formula, space group, system, method, remark, result, experimental value
Na3As-type Rb3Sb, -, -, DFT (PBEsol), -, a-axis length 6.289 Å; unit-cell edge length c 11.13 Å, "a = 6.283, c = 11.18 Å (Na3As type)"
Bi2O2Te, I4/mmm, "(101) surface, 11.5 Å film", DFT (PBE), -, EA 3.39 eV, -
Al6NbTi, "C2/m, no. 12", "V_{Al} (q = 0) (next to 8 Al, 2 Nb and 2 Ti), 24-atom simulation cell", DFT-LDA, -, average outward movement of the atoms coordinating the defect site -0.017 Å; maximum host-atom displacement 0.077 Å, -
Ti2TaW3, P3m1, "(11-20) surface, 9.0 Å film", EAM (force field), -, surface energy per unit area 1.97 J/m2, -
TiZrO4(001) surface, "I4_1/a, no. 88", 10.4 Å thin film, DFT-LDA, -, EA 4.37 eV, -
SrSi, "Cmcm, no. 63", -, rev-vdW-DF2, -, density of states N(E) averaged over approximately EF ± 0.2 eV 0.349 states/eV per atom, -
Co, Fm-3m, "neutral N interstitial, 27-atom cell", r2SCAN meta-GGA, -, density of states N(E) averaged over approximately EF ± 0.4 eV 0.823 states/eV per atom; spin polarisation in the vicinity of the Fermi level -66.15 %; net spin magnetisation per cell 48.23 Bohr magnetons; largest single-site spin moment (m_max) 1.897 Bohr magnetons, -
WMoSSe3, Cm, "sheet, 2 layers", PBE+D3(BJ), -, calculated bandgap 1.09 eV, -
CsCl-type RuSi(110) surface, "Pm-3m, no. 221", 6.2 Å thin film, PET-OMAD-S (machine-learned potential), -, surface energy per unit area 1.83 J/m2, -
PtZrSe3Te, "Cm, no. 8", -, rev-vdW-DF2, doubtful: it includes the strain energy of another functional's geometry, formation enthalpy -0.71 eV atom⁻¹, -
SnCuAs2(110) surface, "I-42d, no. 122", 4.1 Å thin film, MACE-MPA-0 (machine-learned potential), -, surface energy per unit area 0.50 J/m2, -
Co3Al8, C2/m, "(100) surface, 8.0 Å film", DFT-LDA, -, surface energy per unit area 1.05 J/m2, -